Calculations on interstitial sodium at an intrinsic stacking fault on the (111) plane of ZnS [F-43m] (in the q = +1 charge state) with HSE06 on r2SCAN geometries (remark: not checked against measurements) yield a minimum segregation energy over sites in the planar fault, for the side of the polar fault on which the defect has the lower energy, negative if bound to the fault of -0.418 eV. With PBEsol on r2SCAN geometries, we obtain for germanium on the titanium sublattice at the (001) stacking fault in TiSi2 [Fddd] (1/4[110] translation, with b the shortest axis and c the longest) (remark: not checked against measurements) a segregation energy to the near-fault site favored by r2SCAN, though not by this method, with negative values indicating binding of -0.260 eV. Calculations on Ta in place of one Al atom 2.9 Å below the Al-terminated NiAl(100) surface with RPBE on rescaled rev-vdW-DF2 geometries (remark: the same calculation in rev-vdW-DF2 missed its lab check on pure metals) yield a seg. energy (ref. like site at depth 5.7 Å, negative favors this site) of -0.18 eV. Calculations on F interstitial at the (112) coherent twin boundary in Nb [Im-3m] (after shear displacement parallel to the boundary plane, starting from the ideal structure) with DFT-r2SCAN (remark: not checked against measurements; may be too low, as whole planes slid; may not be converged with the cell's size) yield an E_seg at the most favorable fault site, negative for attraction to the fault of 0.166 eV. Calculations on As substituting for Ti at the I2 intrinsic stacking fault on (0001) in Ti [P6_3/mmc] with PBEsol on r2SCAN geometries (remark: not checked against measurements; the reference site may not be converged) yield a segregation energy at the site closest to the fault plane (negative = bound) of -0.385 eV.